{"compound": "rutile TiO2 with 2 Al for Ti and 1 O vacancy in 8 formula units", "system": "lowest arrangement found, (101) film at +1% biaxial strain, space group P1", "method": "r2SCAN+rVV10", "remark": "not checked against measurements", "O contribution to the valence band maximum": 0.97, "normalised weight w_Ti at the conduction band edge": 0.89, "normalised weight w_O at the conduction band edge": 0.09}